Formula & Symmetry & System & Functional & Remark & Result \\
\hline
amorphous InGaZnO4 & - & O atom (bonded to 4 Zn; 3.04 Å from the defect) at interstitial H (charge +1; as a hydroxyl; nearest metals Zn at 2.4 Å, In at 2.7 Å, In at 2.9 Å, Zn at 2.9 Å and In at 2.9 Å) & r²SCAN & such values missed their lab check; a learned potential made the glass; includes a lasting rearrangement of the glass & NQCC C_Q for ¹⁷O 2.54 MHz; electric field gradient asymmetry parameter 0.66 \\
amorphous Ga2O3 & - & O atom (bonded to 3 Ga; 3.66 Å from the defect) at interstitial H (charge -1; as H on metal; nearest metals Ga at 1.6 Å, Ga at 1.9 Å, Ga at 2.8 Å, Ga at 2.9 Å and Ga at 2.9 Å) & r²SCAN & such values missed their lab check; a learned potential made the glass; usually not the lowest form at this charge & NQCC C_Q for ¹⁷O 5.54 MHz; electric field gradient asymmetry parameter 0.42 \\
the gas-phase protolysis TiBr4 + N2H4 → Ti(NH2NH)Br3 + HBr & - & - & CCSD(T)//ωB97X-D3(BJ) & the same calculation in ωB97M-V missed its lab check on transition metals' reaction enthalpies & reaction enthalpy ΔHr (298 K) -0.4 kJ mol⁻¹ \\
amorphous indium gallium oxide with an atomic In:Ga ratio of 1:1 & - & Ga atom (bonded to 5 O; 3.95 Å from the defect) at interstitial H (charge +1; as a hydroxyl; nearest metals In at 2.7 Å, In at 2.7 Å, In at 2.7 Å, Ga at 3.0 Å and In at 3.3 Å) & HSE06 on r2SCAN geometries & such values missed their lab check; a learned potential made the glass & gallium-71 quadrupolar coupling C_Q 9.9 MHz \\
wurtzite AlN & P63mc & vacancy of Al next to a vacancy of N, charge +1, spin 1/2, about C1 symmetry, nucleus: Al with 4 N at 1.86 to 1.89 Å, 1.86 Å from the atom with the most spin & DD-PBE0 on HSE06 geometries & - & quadrupole coupling constant CQ(²⁷Al) -3.02 MHz; Voronoi spin population of the atom 0.002 electrons \\
NO adsorbed on the clean m-ZrO2(-111) surface & - & intact molecule, surface coverage 0.75 nm^-2 & rev-vdW-DF2//r2SCAN+rVV10 & not checked against measurements & ΔE_ads (negative means binding) -0.49 eV \\
diamond cubic Si & Fd-3m & defect pair of Al on a lattice site and Al on a lattice site (AlSi–AlSi), minimum-energy configuration at every charge state & DD-r2SCAN & - & defect relaxation volume in charge state -1 at EF = E_VBM 11.2 Å^3; trace of the relaxation volume tensor for q = -1, EF at the CBM 13.9 Å^3; strain derivative of the defect formation energy, dE_f/dε, for biaxial tension in the (001) plane, q = -1, EF at the VBM -87 meV/%; strain sensitivity of the defect formation energy under [110] uniaxial tensile stress, signed minimum over orientations (q = -1, Fermi level at VBM) -67 meV/%; formation energy change per unit tensile strain under [110] uniaxial stress, highest value over orientations, q = -1, EF at the valence band maximum -15 meV/% \\
ordered Hf0.5Zr0.5O2 & Pc & Zr vacancy (VZr), ordered phase of the alloy, minimum-energy defect configuration at each q & r²SCAN & not checked against measurements & defect relaxation volume in charge state -4 at EF = E_VBM 9.8 Å^3; trace of the relaxation volume tensor for q = -4, EF at the CBM 1.5 Å^3; strain derivative of the defect formation energy, dE_f/dε, for biaxial tension in the (001) plane, q = -4, EF at the VBM -102 meV/%; strain derivative of the defect formation energy under uniaxial tension along [100], charge state -4, Fermi level at the VBM 49 meV/% \\
diamond-cubic Ge & Fd-3m & interstitial C, at the measured lattice, charge 0, Cs symmetry, local vibrational mode: the 3rd highest of 3 & RPBE & the ground state's spin is unsure & ω_harm (64-site cell, 1 k-point) 323 cm-1 \\
α-cristobalite SiO2(101) slab bearing 4.9 single silanols (≡Si-OH) per square nanometer of surface & - & band of the antisymmetric Si-H stretch of SiH2 bonded to I and O (one mode per cell) at the reacting site after the step O-H* + SiH2I2 → O-SiH2I* + HI, 1.6 nm² supercell & PBEsol & the product may have lower forms & mean bond length ⟨r⟩ of the stretching bonds 1.488 angstrom \\
face-centered cubic Ba & - & r²SCAN geometry & LAK + Boltzmann transport with a constant mean free path & the same calculation in r2SCAN missed its lab check; the lattice has imaginary phonons at 295 K in one or more functionals & ordinary Hall effect (OHE) coefficient at 295 K (weak field, negative for electrons) 79.6 ×10⁻¹⁰ m³/C \\
complexation reaction [InF3(H2O)4] + F⁻ → [InF4(H2O)2]⁻ + 2 H2O in water & - & - & LC-ωPBE-D3(BJ)/SMD//B3LYP-D4 with no outer waters & the same calculation in ωB97M-V/SMD missed its lab check; the method's mean absolute error on like measurements is 8.8 log units & binding constant expressed as log10 K at 25 °C 18.3 \\
Al on W's site in a stack of monoclinic HfO2(010) between W(110) electrodes with 5.6 more O per nm² & - & in the electrode's outer plane at interface 1, at a site bonded to 1 O + 10 W, 9.4×10¹³ per cm² & LAK & one site in one model & Bader charge of the Al atom 1.58 e \\
electron attachment to an isolated Zn(NCO)2 molecule with dissociation into neutral Zn(NCO) and the NCO⁻ anion & - & - & CCSD(T)//ωB97X-D3(BJ) & not checked against measurements & thermochemical threshold at 0 K 1.01 eV \\
gas-phase proton-transfer reaction TiBr4 + HCOOH → Ti(HCOO)Br3 + HBr & - & - & r2SCAN-D4 on a saddle from the learned potential OrbMol-v2 & not checked against measurements; DFT didn't confirm this saddle & electronic energy of the singlet transition state relative to the separated reactants 17.3 kJ mol⁻¹ \\
Ir & Fm-3m & freestanding 0.77 nm thick membrane with (100) surface orientation, made, 4 atomic planes, ordered array of 6.7 N adatoms per nm² on the upper surface, at 300 K, current flow in the [001] direction & PBEsol + non-self-consistent spin-orbit coupling on rescaled r2SCAN geometries & not checked against measurements & ballistic conductance per unit width at E − EF = -0.2 eV 12.5 G₀/nm; ballistic conductance per unit width at E − EF = -0.1 eV 13.1 G₀/nm; ballistic conductance per unit width at E − EF = +0.1 eV 11.8 G₀/nm; ballistic conductance per unit width at E − EF = +0.2 eV 11.9 G₀/nm \\
gas-phase electron–SiH2FBr collision process yielding the SiHFBr⁺ fragment ion, a neutral H atom and 2 free electrons & - & - & CCSD(T)//ωB97X-D3(BJ) & not checked against measurements & thermochemical threshold at 0 K 11.86 eV \\
nickel silicide (NiSi) & Pnma & H_i diffusion, over-barrier hopping only, direction not stated & r2SCAN + harmonic transition-state theory & not checked against measurements & diffusion coefficient ratio D(²H)/D(¹H) at 100 °C 1.00; diffusion coefficient ratio D(²H)/D(¹H) at 400 °C 0.84; diffusion coefficient ratio D(²H)/D(¹H) at 800 °C 0.77 \\
amorphous Si3N4 with 4.3 NH2 and 4.3 NH per nm² & - & reaction [C5HF6O2]* + Hf(NMe2)4 → NMe2* + [C5HF6O2]Hf(NMe2)3 (Hf(NMe2)4 = tetrakis(dimethylamido)hafnium) at a full inhibitor layer of hexafluoroacetylacetone (enol) (bound by Hhfac + NH2* → C5HO2F6* + NH3; 1.7 per nm²), less one molecule per cell,, 1.16 nm² cell & r2SCAN+rVV10 & not checked against measurements; from a constrained structure, not a true saddle; its edge-sharing tetrahedra may be unusually reactive; one patch of a glass that a learned potential made; the slab has a lower form & apparent barrier (transition state vs. separated reactants) 1.43 eV; activation barrier relative to the adsorbed state 2.47 eV \\
rhenium cobalt boride (ReCoB) & Pnma & r2SCAN-optimized geometry with lattice parameters b < a < c & HSE06 & - & ⟨vF⟩ 3.35 ×10⁵ m/s \\
gas-phase abstraction Ti(N(CH3)2)4 + OH → Ti(CH3NCH2)(N(CH3)2)3 + H2O & - & - & PBE0-D3(BJ)//ωB97X-D3(BJ) & the same calculation in ωB97M-V missed its lab check on transition metals' reaction enthalpies & reaction enthalpy ΔHr (298 K) -118.6 kJ mol⁻¹ \\
aluminum–silicon co-doped tetragonal HfO2 (P42/nmc), on 12.5% and 6.25% of cation sites respectively, with 3.12% of O sites vacant as compensation & - & relaxed lattice parameters and positions (zero stress), one Hf26Al4Si2O62 SQS, no configurational averaging & LDA & not checked against measurements; the tetragonal cell is distorted, and is tetragonal only on average & shortest cell edge in the pseudocubic setting 4.958 angstrom; intermediate pseudo-cubic cell parameter 4.962 angstrom; pseudocubic long-axis length 5.104 angstrom \\
O vacancy decorated with 2 H atoms near the amorphous HfO2/amorphous In2O3 interface & - & z = 6.5 Å into amorphous In2O3, with z = 0 at interface 1 & r²SCAN & one site in one model; a lower structure may be missing; the passivant doesn't stay bonded at the defect; a nearby site is lower; a lower state of another sort isn't counted; includes a wider rearrangement of the stack; an unsure charge correction; not checked against measurements & energy gained by binding 2 separate interstitial H atoms from 4.9 Å into a-In2O3 (positive if bound), EF at the top of the a-In2O3 valence band 0.00 eV; binding energy of 2 H atoms relative to separate interstitials 4.9 Å into amorphous In2O3 (positive if bound), Fermi level in the middle of the amorphous In2O3 band gap 0.00 eV; energy gained by binding 2 separate interstitial H atoms from 4.9 Å into a-In2O3 (positive if bound), EF at the bottom of the a-In2O3 conduction band 0.00 eV \\
hydroxylated bixbyite Y2O3(111), with 3.1 bridging OH per nm² & - & surface Y atom (bonded to 6 O, and to Cl of the adsorbate; 1.2 Å below the adsorbate-free surface's top heavy atom) beside the adsorbed product of the step O-H* + HfCl4 → O-HfCl3* + HCl, coverage 0.52 per nm² & PBEsol ΔSCF on r2SCAN+rVV10 geometries & its lab check passed, but had no case like this; its calibration, in a metal, may not carry over; the product may have lower forms; less sure for a transition metal in a compound & Y 3d5/2 BE (vs. E_vac of the adsorbate-free surface, one-point calibration to experiment) 160.54 eV \\
near-interface Ga dangling bond backed by three N, SiO2 on the polar faces of GaN & - & 0.7 Å into the GaN from interface 1, the Ga face, (0001), of GaN against SiO2, total charge 0, reaction: Ga• + H2O → Ga-OH + H & RPBE & one path at one site in one model; the released atom ends up bonded, not free; not checked against measurements & EIS relative to neutral DB + H2O(g) -0.53 eV \\
gas-phase reaction GeMe3(O2CH) → GeHMe3 + CO2 & - & - & CCSD(T)//PBE0-D3(BJ) & not checked against measurements & one-step activation enthalpy at 298 K 206.7 kJ mol⁻¹ \\
gaseous 1-C6H12 & - & name: 1-hexene & PBE0-D3(BJ)//ωB97X-D3(BJ) & - & ionization energy without geometry relaxation 9.36 eV; adiabatic ionization energy 8.98 eV \\
SiMe3(NHSiMe3) adsorbed on bare Si0.5Ge0.5(100), with buckled dimers (p(2×2)) & - & intact molecule, surface coverage 0.82 nm^-2 & r2SCAN+rVV10 & this method missed its lab check; one random arrangement of the alloy & ΔE_ads (negative means binding) -1.04 eV \\
TiO2 in the rutile structure with Al on 2 of the Ti sites and 1 O site left vacant in 16 formula units & - & lowest-energy arrangement considered, -1% biaxial epitaxial strain, (100) film, space group Cm, No. 8 & r2SCAN+rVV10 & not checked against measurements; the rutile cell can't hold a distortion that may lower it & O weight at the valence band maximum (VBM) 0.97; fractional contribution of titanium to the conduction band edge 0.95; fractional contribution of oxygen to the conduction band edge 0.05 \\
*CH3C(N)N → *CH3CN + *N on the Al/Co-terminated CoAl(110) facet & - & - & r2SCAN+rVV10//rev-vdW-DF2 & the same calculation in rev-vdW-DF2 missed its lab check; the slab's lower magnetic state isn't used & Ea from the adsorbed reactant 1.21 eV \\
amorphous oxide with a metal composition of In:Ga:Zn = 3:2:1 & - & O atom (of a hydroxyl; neighbours Ga at 1.92 Å (which has 5 O), In at 2.26 Å (6 O), In at 2.54 Å (6 O); H at 1.028 Å; 1.03 Å from the defect) at interstitial H (charge -1; as a hydroxyl; nearest metals Ga at 2.3 Å, Zn at 2.5 Å, Ga at 2.6 Å, In at 2.8 Å and In at 2.8 Å) & r2SCAN ΔSCF & a learned potential made the glass; metals trap two of the electrons, and in HSE06 such forms are almost never as stable as charge +1; includes a lasting rearrangement of the glass; without the cell's charged background, about 0.2 eV higher per unit of positive charge & O 1s core-level binding energy shift relative to the O average in the defect-free film 1.27 eV \\
clean (0001) facet of Ru & - & reaction [C5H14NSi]* + HfCpCl3 → Cl* + [C5H14NSi]Hf(C5H5)Cl2* (HfCpCl3 = trichloro(cyclopentadienyl)hafnium) at a full inhibitor layer of (dimethylamino)trimethylsilane (bound by SiMe3(NMe2) → SiC5H14N* + ½ H2; 1.9 per nm²), 1.57 nm² surface unit cell & r2SCAN+rVV10 & an unconfirmed saddle & length of the reacting Hf–N bond in the transition-state structure 2.26 angstrom; length of the reacting Hf–Cl bond in the transition-state structure 3.28 angstrom; length of the reacting Cl–Ru bond in the transition-state structure 2.67 angstrom \\